DFT (r2SCAN) predicts that BeV2O6 (C2) has an electronic permittivity by r2SCAN of 2.94.
DFT (r2SCAN) gives Pd2OCl2 (I4_1/amd, tetragonal) an electronic permittivity by r2SCAN of 6.43.
DFT (r2SCAN) gives KAuF6 (R-3, rhombohedral) an electronic permittivity by r2SCAN of 2.55.
DFT (r2SCAN) predicts that NaSH (R3m, rhombohedral) has an electronic permittivity by r2SCAN of 3.18.
DFT (r2SCAN) predicts that Na2CdO2 (I4/mmm, tetragonal) has an electronic permittivity by r2SCAN of 3.59.
DFT (r2SCAN) predicts that BiNbO4 (C2/c) has an electronic permittivity by r2SCAN of 6.13.
DFT (r2SCAN) predicts that Ca4Hg3Zn4F18 (P-1, triclinic) has an electronic permittivity by r2SCAN of 2.95.
DFT (r2SCAN) gives CsNa2BAs2 (I4/mmm, tetragonal) an electronic permittivity by r2SCAN of 4.76.